{"compound": "gaseous GaH3(thf)", "system": "name: trihydrido(tetrahydrofuran)gallium", "method": "ωB97M-V//ωB97X-D3(BJ)", "remark": "not checked against measurements; the ion is at best metastable", "vertical electron detachment energy of the weakly bound anionic fragment complex [eV]": 1.18}
{"compound": "gaseous Mn(MeCp)(CO)2", "system": "name: dicarbonyl(methylcyclopentadienyl)manganese", "method": "r²SCAN-D4//ωB97X-D3(BJ)", "remark": "not checked against measurements", "VDE of the anion [eV]": 1.73}
{"compound": "gaseous ScI", "system": "name: scandium monoiodide", "method": "CCSD(T)//ωB97X-D3(BJ)", "remark": "not checked against measurements; probably a little low, as the bonds to iodine come out too short", "VDE of the anion [eV]": 1.49}
{"compound": "gaseous ZrMeCl", "system": "name: chloro(methyl)zirconium", "method": "CCSD(T)//ωB97X-D3(BJ)", "remark": "not checked against measurements", "VDE of the anion [eV]": 1.25}